HSE gives a silicon–oxygen divacancy in zircon-type ZrSiO4 (global-minimum configuration found for each charge state) (remark: not checked against measurements) a formation energy change ΔE_form at the VBM for defect charge -2 and a -1.5% hydrostatic change in cell volume of 122 meV, a formation energy change ΔE_form at the VBM for defect charge -2 and a +1.5% hydrostatic change in cell volume of -159 meV, a change in defect formation energy at -2% biaxial strain in the (001) plane for charge state -2, with the Fermi level at the VBM of 129 meV, a change in defect formation energy at +2% biaxial strain in the (001) plane for charge state -2, with the Fermi level at the VBM of -287 meV, a strain-induced shift in formation energy for the lowest-energy defect orientation, uniaxial stress along [100], -1% strain, q = -2, E_F = E_VBM of -2 meV and a strain-induced shift in formation energy for the lowest-energy defect orientation, uniaxial stress along [100], +1% strain, q = -2, E_F = E_VBM of -100 meV.
LAK on r2SCAN geometries gives an O atom (bonded to 3 In; to 3 In and 1 Zn without the defect; 3.86 Å from the defect) at interstitial H (charge -1; as a hydroxyl; nearest metals Zn at 2.2 Å, Zn at 2.3 Å, In at 2.5 Å, In at 2.6 Å and In at 2.7 Å) in a-InGaZnO4 (cooling rate 270 K/ps) (remark: such values missed their lab check; a learned potential made the glass; metals trap two of the electrons, and in HSE06 such forms are almost never as stable as charge +1; includes a lasting rearrangement of the glass) a ¹⁷O QCC (C_Q) of 5.23 MHz.
HSE gives interstitial Si in alpha-quartz silica (charge +3, spin 1/2, about C1 symmetry, nucleus: Si with 4 O at 1.58 to 1.79 Å, part of the defect, 3.64 Å from the atom with the most spin) (remark: this charge is never the stable one) an atomic spin population (Voronoi partitioning) of 0.006 electrons, a spin-up minus spin-down s occupation in the atom's PAW sphere of 0.001 electrons, a spin-up minus spin-down p occupation in the atom's PAW sphere of 0.002 electrons and an atomic d spin population ρ_d (PAW sphere) of 0.002 electrons.
PBE0-D3(BJ)//ωB97X-D3(BJ) predicts that the gas-phase dissociative ionization e⁻ + Bi(NMe2) → Bi⁺ + NMe2 + 2 e⁻ (remark: not checked against measurements; a ground state's spin is unsure; an atom's spin-orbit lowering may be too small) has a thermochemical threshold at 0 K of 8.90 eV.
PBEsol on r2SCAN+rVV10 geometries gives Y(Hf) substitutional point defect at the 180° domain wall with (100) wall plane in FE orthorhombic Pca2_1 Hf0.5Zr0.5O2 (tetragonal pattern preserved, polar layers aligned, layered cation ordering alternating along c, charge state -1, defect at (0, 0, 0) in the nonpolar parent cell, one defect per 51 Å² of wall area, wall motion with O remaining inside its cation tetrahedron) (remark: not checked against measurements; depends on the cell's width) an intrinsic domain-wall motion barrier (no defect) for the same wall area of 0.294 eV.
r²SCAN gives an O atom (bonded to 2 Ga and 2 Zn; 2.98 Å from the defect) at an O vacancy holding one H (charge +1; as H on metal; the missing O was bonded to 3 Ga; nearest metals Ga at 1.8 Å, Ga at 2.0 Å, Ga at 2.2 Å, Ga at 3.1 Å and Zn at 3.1 Å) in amorphous indium gallium zinc oxide with an atomic ratio of In:Ga:Zn = 1:4:1 (remark: not checked against measurements; a learned potential made the glass; without the cell's charged background, about 0.2 eV higher per unit of positive charge; with the core hole its sign may differ) an initial-state O 1s core-level binding energy shift relative to the O average in the defect-free film of 0.67 eV and an initial-state O 1s core-level shift (CLS) from the same atom's binding energy in the pristine structure of 0.12 eV.
HSE predicts that Ti on Hf's site in HfO2 [Pca21] (in its lowest form at each charge) (remark: the supercell may bias an open shell's anisotropy; not checked against measurements) has a formation energy change ΔE_form at the VBM for defect charge -1 and a -1.5% hydrostatic change in cell volume of -24 meV, a formation energy change ΔE_form at the VBM for defect charge -1 and a +1.5% hydrostatic change in cell volume of 21 meV, a change in defect formation energy at -2% biaxial strain in the (001) plane for charge state -1, with the Fermi level at the VBM of -117 meV, a change in defect formation energy at +2% biaxial strain in the (001) plane for charge state -1, with the Fermi level at the VBM of 46 meV, a change in defect formation energy at -1% strain under uniaxial stress along [100], charge state -1, Fermi level at the VBM of -27 meV and a change in defect formation energy at +1% strain under uniaxial stress along [100], charge state -1, Fermi level at the VBM of 20 meV.
optB88-vdW//rev-vdW-DF2 gives the reaction CCCHCHO* → CHCHCC* + O* on Cu(111) (remark: not checked against measurements) a ΔE of reaction with adsorbates at infinite separation of 0.99 eV.
B3LYP-D4/C-PCM with no outer waters predicts that [Ru(OH)2(H2O)4]⁺ dissolved in water (octahedral, S = 1/2) has an internuclear distance between the most positively charged H and the O bonded to it of 0.973 angstrom, a ZPVE of 337.6 kJ/mol and a coordination number of ruthenium of 6.
r²SCAN predicts that Ca-Ti co-doped wurtzite AlN with 8.33% Ca and 8.33% Ti on the cation sites ((0001) film, in-plane biaxial strain +1%, a single quasi-random Al40Ca4Ti4N48 configuration) (remark: the same calculation in r2SCAN+rVV10 missed its lab check) has an ε_∞ perpendicular to c of 4.72 and an ion-clamped dielectric constant parallel to c of 4.99.
RPBE ΔSCF on r2SCAN+rVV10 geometries gives a surface Ti atom (bonded to H and 8 Si, and to As of the adsorbate; level with the adsorbate-free surface's top heavy atom) beside reacted AsH3 (split into AsH2 (on Si and Ti) and H (on Si and Ti)) on bare C54-TiSi2(001) (coverage 0.64 per nm²) (remark: its lab check passed, but had no case like this; the thin slab distorts; the surface is metastable, as it has a lower form; other products may be lower) an E_B(Ti 2p3/2) − E_B(substrate Ti 2p3/2) of 0.53 eV.
ωB97M-V//ωB97X-D3(BJ) predicts that gaseous MoO2(OiPr)⁻ (singlet, anion of: isopropoxodioxomolybdenum) has a ΔE_elec(triplet − singlet) of 0.27 eV.
LAK on r2SCAN geometries gives In-doped SiGe (F-43m, 6.25% of Si sites substituted, 1.5×10²¹ cm⁻³) (non-SOC calculation, ordered alloy host at its undoped r2SCAN lattice constants, periodic neutral impurity array) (remark: not checked against measurements) a valence band edge shift due to doping (lowest split component) of -0.897 eV, a VBM spectral weight (lowest split component) of 13 %, an energy shift upon doping of the second-lowest component of the split valence band maximum of 0.302 eV and a spectral weight w of the second-lowest-lying state split from the VB edge of 84 %.
r²SCAN gives an H atom (neighbours In at 1.89 Å (which has 4 O), In at 2.00 Å (5 O); nearest O at 2.77 and 2.77 Å) at an O vacancy holding one H (charge +1; as H on metal; the missing O was bonded to 2 In and 2 Zn; nearest metals In at 2.0 Å, Zn at 2.2 Å, In at 2.3 Å, Zn at 2.6 Å and In at 3.4 Å) in amorphous indium gallium zinc oxide with an atomic ratio of In:Ga:Zn = 4:2:3 (remark: such values missed their lab check, which had only other elements; a learned potential made the glass) a C_Q (e²qQ/h) of ²H of 0.035 MHz and a η (EFG) of 0.84.
optB88-vdW//rev-vdW-DF2 predicts that the reaction Ta(CH3)3Cl* + AlH(CH3)2Cl* → TaH(CH3)3Cl* + Al(CH3)2Cl* on the Al-terminated Al3Ta(110) surface (remark: this method puts whole depositions too far uphill) has a ΔE of reaction with adsorbates at infinite separation of -0.01 eV.
HSE gives a carbon divacancy in 4H-silicon carbide (C(k) and C(k) sites, total magnetization 1 μ_B (q = +1) and 0 μ_B (q = 0)) (remark: such energies were too low in their lab check) a classical (Franck-Condon) emission energy for radiative electron capture at charge +1 of 0.95 eV, a vertical defect-to-conduction-band transition energy, initial charge 0 of 1.93 eV, a vertical emission energy for recombination of a valence band hole with the defect in charge state 0 of 1.21 eV and an optical ionization energy (vertical) for hole detrapping from charge +1 of 2.19 eV.